Calculated properties

[HSE06 hybrid DFT] PdCu2 (C2/m), uniaxially strained by +2.4% along [100]: electronic density of states near the Fermi level (within about 0.2 eV) = 0.225 states/eV per atom, E_strain = 2.056 meV/atom, uniaxial normal stress (compression negative) = 2.056 GPa
[r2SCAN+SOC] MoInZn2 (P4/mmm): electronic density of states near the Fermi level (within about 0.2 eV) = 0.564 states/eV per atom
[r2SCAN meta-GGA] Ta2PtAl3 (R-3m), same cell size and shape as Ta2CoAl3: electronic density of states near the Fermi level (within about 0.2 eV) = 0.376 states/eV per atom, free-carrier plasma energy averaged over all directions = 4.084 eV, basal-plane Drude plasma energy ħω_p = 3.924 eV, c-axis Drude plasma frequency = 4.387 eV, mean ρ_0 × λ over crystal directions = 15.86 10⁻¹⁶ Ω m², bulk resistivity × MFP, basal plane = 16.79 10⁻¹⁶ Ω m²
[DFT-LDA] TaMoIr2 (Pmmm): electronic density of states near the Fermi level (within about 0.2 eV) = 0.786 states/eV per atom, average Fermi velocity = 5.190 10⁵ m/s